{"compound": "Ba4Cl5F3", "space_group": "Pm", "method": "DFT (PBEsol)", "mean distance from F to its 3 nearest neighbours [Å]": 2.669, "mean distance from Cl to its 3 nearest neighbours [Å]": 3.084}